Computed values

Compound	Symmetry	Theory	Result
W$_8$Ir$_2$PtC$_7$	P$\bar{6}$m2	r2SCAN, for its lowest face	E$_{surf}$ 1.75 J/m²; workfunction ϕ 5.00 eV
Sc$_7$As$_3$Se	P4/nmm	r2SCAN, for its lowest face	E$_{surf}$ 0.42 J/m²; workfunction ϕ 3.34 eV
TiVC$_2$	R$\bar{3}$m	r2SCAN, for its lowest face	E$_{surf}$ 1.52 J/m²; workfunction ϕ 4.11 eV
Rb4SrZr8W52Bi8	P4/mmm	PBEsol, for its lowest face	E$_{surf}$ 0.15 J/m²; workfunction ϕ 2.46 eV
anatase-type zirconium(IV) oxide	-	r2SCAN, for its lowest face	E$_{surf}$ 0.97 J/m²; E$_{vac}$ − E$_{VBM}$ for this surface 7.44 eV
CsCuTeS$_7$	P2$_1$	r2SCAN+rVV10, for its lowest face	E$_{surf}$ 0.14 J/m²; E$_{vac}$ − E$_{VBM}$ for this surface 4.39 eV
Ca$_3$C$_{16}$Br$_2$	R$\bar{3}$m	r2SCAN+rVV10, for its lowest face	E$_{surf}$ 0.26 J/m²; workfunction ϕ 2.85 eV
Ti$_{30}$WMo$_6$N$_{39}$	P$\bar{3}$1m	r2SCAN, for its lowest face	E$_{surf}$ 1.90 J/m²; workfunction ϕ 4.74 eV
PtS$_2$ (platinum disulphide)	P$\bar{3}$m1	r2SCAN+D3, for its lowest face	E$_{surf}$ 0.23 J/m²; E$_{vac}$ − E$_{VBM}$ for this surface 5.94 eV
RbFe$_{12}$Co$_{14}$Ga$_4$	P3m1	r2SCAN, for its lowest face	E$_{surf}$ 0.41 J/m²; workfunction ϕ 1.84 eV
AgTa$_3$V$_2$O$_{13}$	R$\bar{3}$c	r2SCAN+rVV10, for its lowest face	E$_{surf}$ 0.53 J/m²
B8 baria	-	r2SCAN, for its lowest face	E$_{surf}$ 0.63 J/m²; E$_{vac}$ − E$_{VBM}$ for this surface 3.13 eV
CsSc$_{15}$Zr$_6$B$_{24}$Sb$_6$N$_6$	P$\bar{6}$2m	r2SCAN, for its lowest face	E$_{surf}$ 0.26 J/m²; workfunction ϕ 0.78 eV
Ba$_2$YO$_3$	P$\bar{3}$m1	r2SCAN+rVV10, for its lowest face	E$_{surf}$ 0.62 J/m²; workfunction ϕ 2.79 eV
Hf$_2$HgSnB$_3$	P$\bar{3}$m1	r2SCAN, for its lowest face	E$_{surf}$ 0.41 J/m²; workfunction ϕ 4.24 eV
Hf4Ir7Ge6	Im-3m	r2SCAN, for its lowest face	E$_{surf}$ 1.73 J/m²; workfunction ϕ 4.51 eV